First-principles data

compound, space group, system, method, remark, result
cobalt, -, "(0001)-cut slab, approximately 10 Å thick, with Ir on the outermost Co sites", hybrid DFT (HSE06), -, mean density of states in a window of roughly ±0.2 eV centred on E_F 0.384 states/eV per atom; spin polarisation near the Fermi level -15.16 %; maximum site-projected spin moment 2.051 Bohr magnetons
Y2PTe(11-20), R-3m, slab thickness = 6.1 Å, r2SCAN+SOC, doubtful, mean density of states in a window of roughly ±0.2 eV centred on E_F 0.374 states/eV per atom